Simulation summary

ZnMo3Te4 (P1) / r2SCANh / theoretical bandgap energy: 1.0 eV
Li2CuSb (F-43m) / DFT-PBEsol / theoretical bandgap energy: 0.5 eV